Simulation summary

When a surface O atom (bonded to H and Si, and to Hf of the adsorbate; level with the adsorbate-free surface's top heavy atom) beside the adsorbed product of the step O-Hf(NEtMe)3* + H2O → O-Hf(NEtMe)2(OH)* + HNEtMe (earlier: Hf(NEtMe)4 binds at O-H and loses NEtMe as HNEtMe) on silanol-terminated SiO$_2$ (α-cristobalite, (101) face) with 4.9 single ≡Si–OH sites per nm² (coverage 0.61 per nm²) is calculated with r²SCAN ΔSCF on r²SCAN+rVV10 geometries (remark: its lab check passed, but had no case like this; the product may have lower forms), the O 1s XPS peak position on a binding-energy scale zeroed at the adsorbate-free surface's vacuum level and calibrated with one measured line is 538.95 eV, the E$_B$(O 1s) − E$_B$(substrate O 1s) is 0.98 eV, the initial-state component of the O 1s binding energy shift with respect to the substrate line is 0.81 eV and the final-state component of the O 1s CLS (referenced to the substrate line) is 0.17 eV.
When a surface O atom (bonded to 2 Hf, and to Ta of the adsorbate; 0.6 Å below the adsorbate-free surface's top heavy atom) beside intact adsorbed TaCl5 on hydroxylated monoclinic HfO2(-111), with 2.3 terminal OH and 2.3 bridging OH per nm² (coverage 0.76 per nm²) is calculated with PBEsol ΔSCF on r²SCAN+rVV10 geometries (remark: its lab check passed, but had no case like this; a bond of the surface opens), the O 1s XPS peak position on a binding-energy scale zeroed at the adsorbate-free surface's vacuum level and calibrated with one measured line is 535.96 eV and the E$_B$(O 1s) − E$_B$(substrate O 1s) is 0.61 eV.
When a surface O atom (bonded to H and 3 Al; donating an H bond to O; 0.1 Å below the adsorbate-free surface's top heavy atom) beside reacted acetylacetone (enol) (split into C5H7O2 (on Al) and H (on O)) on bare α-Al2O3(0001) (coverage 0.73 per nm²) is calculated with r²SCAN ΔSCF on r²SCAN+rVV10 geometries (remark: other products may be lower), the O 1s XPS peak position on a binding-energy scale zeroed at the adsorbate-free surface's vacuum level and calibrated with one measured line is 537.95 eV, the E$_B$(O 1s) − E$_B$(substrate O 1s) is 2.61 eV, the initial-state component of the O 1s binding energy shift with respect to the substrate line is 1.87 eV and the final-state component of the O 1s CLS (referenced to the substrate line) is 0.74 eV.